DFT results

At the DFT-r2SCAN level, La8AuAl2 [C2/m] shows a principal component of the electric field gradient at the aluminum site of -1.15 ×10²¹ V/m², an Al-site field-gradient asymmetry parameter of 0.50, a magnitude of e²qQ/h at the Al site of 4.09 MHz and a highest NQR transition frequency for Al of 1.18 MHz. According to DFT-HSE06, Cs2PoO3 [P321] has a theoretical VBM–CBM gap of 4.42 eV. According to r2SCAN+rVV10, Po1 Ra3 Se2 [P-3m1] has a distance between the nearest radium and selenium atoms of 3.43 Å and a distance between the nearest radium and polonium atoms of 3.62 Å. At the DFT-r2SCAN level, Al4 Au1 Sr1 [Cmcm] shows an ω_p of 4.77 eV, a √⟨v_F²⟩ of 8.04 ×10⁵ m/s, a ρ·λ of 18.5 ×10⁻¹⁶ Ω m², a minimum unscreened plasma frequency of 3.43 eV, a maximum plasma frequency of 5.55 eV and a ρ × λ (best axis) of 14.4 ×10⁻¹⁶ Ω m². According to DFT-r2SCAN, ScNiIn5 [P4/mmm] has a bandwidth of hyperbolic dispersion of 0.00 eV and an avg. Im ε_inter for λ from 800 to 2500 nm of 34. At the DFT-r2SCAN level, Pt3 Pu5 [P63/mcm] shows a ħω_p (intraband, unscreened) of 0.95 eV, a minimum unscreened plasma energy over polarizations of 0.73 eV, a lowest-energy plasmon of 13.27 eV, a plasmonic quality factor −ε_1/ε_2 at 633 nm of 0.09, a percentage of solar radiation absorbed by an opaque slab of 40 % and a visible light transmission (VLT) through a 10 nm film of 20 %. According to DFT-r2SCAN, Mo1 W3 [Cmcm] has a distance between the nearest tungsten and molybdenum atoms of 2.74 Å and a W–W nearest-neighbor distance of 2.74 Å. At the DFT-r2SCAN level, Ir2 Sr2 Zn1 [Immm] shows an average Bader charge of Sr of 1.30 e, an average Bader charge of Ir of -1.31 e and an average Bader charge of Zn of 0.02 e. According to DFT-r2SCAN, KCN [Pmmn] has an average Bader charge of K of 0.87 e, an average Bader charge of C of 0.70 e and an average Bader charge of N of -1.57 e. According to DFT-r2SCAN, Ag6 Au3 Sn1 [P21/m] has a N(E_F) of 0.28 per eV per atom. According to DFT-r2SCAN, Br1 In2 Li1 S3 [R-3m] has an effective mass of holes in the a–b plane of 3.1 m_e and a c-axis hole mass m_h,c of 1.3 m_e. According to r2SCAN+U, Ba3 Cr2 O9 Ta1 [Ama2] has an elastic constant C11 of 310 GPa, an elastic constant C12 of 81.1 GPa, an elastic constant C13 of 82.3 GPa, an elastic constant C22 of 257 GPa, an elastic constant C23 of 93.3 GPa and an elastic constant C33 of 260 GPa.